Ru(acac) adsorbed on Ru(10-11), acac: acetylacetonate by optB88-vdW//rev-vdW-DF2 (remark: the same calculation in rev-vdW-DF2 missed its lab check; close to its periodic image, so may depend on the cell's size) -> formation energy taking Ru(s), CH4(g), H2O(g) and H2(g) as the reference states 3.89 eV
amorphous SiO2 with 4.1 Si-CH3 per nm², etch step (*O)2Si(CH3)2 + HF(g) + H2O(g) → (*O)SiF(CH3)2 + *OH + H2O(g) (HF breaking the Si-O back bond, with H2O as the proton's relay), at the Si that starts bonded to O at 1.64, O at 1.65, C at 1.84 and C at 1.85 Å, whose 1.65 Å bond breaks, 1.45 nm² cell by r2SCAN+rVV10 (remark: one patch of a glass that a learned potential made; one site of one small amorphous model) -> lower limit for the imaginary reaction-coordinate frequency of the activated complex 403 cm^-1
gas-phase dissociation BH(NMe2)2 → BH(NMe2) + NMe2 by r2SCAN-D4//ωB97X-D3(BJ) (remark: not checked against measurements) -> energy required to break the bond at T = 0 K 4.42 eV
zinc blende Si0.5Ge0.5, V_Si-B_Ge pair, an ordered alloy, charge 0, spin 1/2, about Cs symmetry, nucleus: Si with 4 Ge at 2.39 to 2.43 Å, 5.95 Å from the atom with the most spin, mean of 2 alike by HSE06 (remark: the isotropic part lacks core polarization) -> weakest principal silicon-29 hyperfine coupling -15.4 MHz, intermediate-magnitude principal value of the ²⁹Si hyperfine tensor -15.9 MHz, ²⁹Si principal hyperfine coupling constant of largest magnitude -27.7 MHz
reaction SiCl2I2* → SiCl2I* + I* on Ru/Si-terminated CsCl-type RuSi(110) by r2SCAN+rVV10//rev-vdW-DF2 (remark: the same calculation in rev-vdW-DF2 missed its lab check; it probably has a faster way to split) -> forward barrier Ea,fwd, referenced to the adsorbed reactant 0.35 eV, Ea,app (from the gas-phase reactant) -0.81 eV
surface reaction H2O(ads) + Cl(ads) → HCl(ads) + OH(ads) on γ-TiAl(110), Al-terminated by rev-vdW-DF2 -> r(O···H) of the scissile bond in the transition structure 1.41 angstrom, H-Cl bond length in the transition state (forming bond) 1.45 angstrom, magnitude of the TS imaginary frequency with the slab atoms held fixed 275 cm^-1, net adsorbate charge at the transition state from Bader analysis -0.98 e, ΔZPE‡ (forward) -0.12 eV
second intermediate in the aqueous cleavage of the Si-O bond of Si(OSiH3)2F-OSiH3 (a cluster model of SiO2) by water (helped by H2PO4⁻), 3 further explicit waters, etchant at 1 mol/L, associative path; at this point: adduct by ωB97M-V/SMD//B3LYP-D4 -> Si-O Wiberg bond order (bond to the leaving group) 0.49, intrinsic atomic orbital partial charge on the central silicon atom 1.90 e, IAO charge on the leaving O -0.99 e
zinc indium gallium oxide ZnInGaO4 (#160), point defect Nb_Zn, with the pure elements as reservoirs by r2SCAN with HSE06 band edges (remark: an unsure finite-size correction; not checked against measurements) -> ΔHf (EF = E_VBM + Eg/2) -5.26 eV, energetically most favorable charge state, Fermi level halfway between VBM and CBM 3 e